Simulation summary

Compound, Symmetry, Method, Remark, net magnetic moment μ [Bohr magnetons per atom]
Na2Li2B2O5, Cmcm, r²SCAN, -, 0.00
tetragonal CdInGaSnP4, "I-4, #82", HSE06, -, 0.00
hexagonal Sc2Nb2InC3, "P63/mmc, #194", PBEsol, -, 0.00
orthorhombic calcium orthogermanate (Ca2GeO4), "Cmce, #64", r²SCAN, -, 0.00
NaPbLaSn(P2S6)2, P1, SCAN, -, 0.00
orthorhombic CsRbK2Pd2P4, "Amm2, #38", r²SCAN+rVV10, -, 0.00
trigonal Ca9In3O2, "P-3m1, #164", r²SCAN, the magnetic order is undecided, 0.02
monoclinic gallium vanadate (GaVO4), "P21/c, #14", r²SCAN, -, 0.00
monoclinic Ca2OCl2, "P21/c, #14", r²SCAN, -, 0.00
cubic ScZrTc4, "F-43m, #216", r²SCAN, -, 0.00
tetragonal Mg6Au3Sn, "P4/mmm, #123", PBEsol, -, 0.00
La2Ga2Te, R-3m, r²SCAN+rVV10, -, 0.00
trigonal Ge4Te5, "P-3m1, #164", r²SCAN+D4, -, 0.00
rhombohedral Ba3La(BO3)3, "R-3, #148", PBE0, -, 0.00
tetragonal LuB3C, "P4/mbm, #127", r²SCAN, -, 0.00
Na5Al(PO4)2F2, P-3, r²SCAN, -, 0.00